DFT results

When Ni substituting for Cr in NaCrSe2 in P-3m1 (1 in 9) is calculated with SCAN+rVV10, the net spin moment of the cell is 25 μB and the largest spin moment on one atom is 3.088 μB.
When Ru4CoIr7 in C2 is calculated with r2SCAN+rVV10, the density of states within about 0.4 eV of the Fermi level is 0.938 states/eV per atom.